DFT results

Within r2SCAN, MnS2 [Pnnm] (remark: not the ground state; doubtful) is found to have a density of states within about 0.2 eV of the Fermi level of 0.274 states/eV per atom and a spin polarisation near the Fermi level of -94.83 %.
SnGe [I-4m2] was studied in GFN1-xTB (tight binding), where its volume equals 20.0 Å³ per atom.